{"compound": "copper vanadium oxide CuV₃O₈", "space_group": "No. 12", "system": "under biaxial strain of +0.5% in the (010) plane", "method": "SevenNet-l3i5 (machine-learned potential)", "cell volume per atom [Å³ per atom]": 13.0}
{"compound": "tungsten tantalum telluride WTa₃Te₈", "space_group": "No. 187", "system": "under an applied pressure of 2 GPa", "method": "r2SCAN+rVV10", "DOS near EF (about ±0.4 eV) [states/eV per atom]": 0.534}
{"compound": "Zn₂Cd₂S₂SeTe", "space_group": "No. 5", "method": "GAM", "median energy of optical transitions [eV]": 4.762}
{"compound": "S", "space_group": "I4/mmm", "system": "at 2 GPa", "method": "HSE06+D3(BJ)", "frequency of the lowest Γ-point optical mode (negative values denote imaginary frequencies) [cm-1]": 207.4}